rev-vdW-DF2 predicts that dissociation of adsorbed CH3I into adsorbed CH3 and an adsorbed I atom on Ni-terminated δ-Ni2Si(100) (axes b < a < c) has a breaking C-I bond distance at the TS of 2.62 angstrom, a magnitude of the TS imaginary frequency with the slab atoms held fixed of 364 1/cm, a net atomic Bader charges summed over the adsorbate in the transition state of -0.11 e and a zero-point energy contribution to the forward activation barrier of -0.06 eV.